Calculations on Nd3 Rh3 Si1 (C2/m) with r2SCAN (remark: 4f moments left out) yield a net spin moment of 0.00 μB/atom.

Calculations on Mg1 Rb2 Sn1 Te4 (I-42m) with r2SCAN+rVV10 yield a ρ of 4.79 g/cc, a ΔE vs. competing phases of -31 meV atom⁻¹ and a cohesive energy (E_coh) of 3.05 eV per atom.

Calculations on Ge3 Pb1 Se4 (Pm) with r2SCAN+rVV10 yield a compression modulus of 31 GPa.

With rev-vdW-DF2, we obtain for Cs2 Cu1 O2 (I4/mmm) a ρ of 4.68 g/cc, a ΔE vs. competing phases of 16 meV atom⁻¹ and a total density of states (TDOS) at EF of 0.75 per eV per atom.

Calculations on Ge2 K1 N3 (Cmc21) with r2SCAN yield a theoretical direct band gap of 2.29 eV.

With r2SCAN+rVV10, we obtain for Na1 Nb1 O2 (P63/mmc) a compression modulus of 167 GPa.

Calculations on Ba1 S4 Sn3 (Pm) with r2SCAN+rVV10 yield a lattice thermal conductivity κa at 300 K from r2SCAN BTE calculations of 1.01 W m-1 K-1, a b-axis κl at T = 300 K obtained by solving the BTE with the r²SCAN functional of 1.57 W m-1 K-1, a κL along c at 300 K (r2SCAN-BTE) of 0.91 W m-1 K-1, a MFP below which phonons contribute 50% of κ_lat at 300 K (r²SCAN, BTE) of 11.0 nm, a κL (avg., isotopically pure, 300 K, r2SCAN-BTE) of 1.17 W m-1 K-1 and a four-phonon contribution to the total scattering rate of heat-carrying phonons at 300 K (BTE, r2SCAN) of 16.8 %.

Calculations on Ir1 O6 Sr2 Zn1 (P21/c) with Meep, on r2SCAN with the gap of HSE06 yield an ER of the wire-grid polarizer (WGP) at 248 nm of 5.4 dB and a 248 nm transmittance as a wire-grid polarizer of 72 %.